Computed values

## Co-Pt-Ni compound Co3PtNi2, (100) film, ~11 Å thick, indexed on the ordered crystal's axes
PBEsol results
cell length a: 2.558 angstrom
cell parameter along the b axis: 7.024 angstrom
average nearest-neighbor distance: 2.410 angstrom
geometric thickness (center to center of the outermost atoms): 9.836 angstrom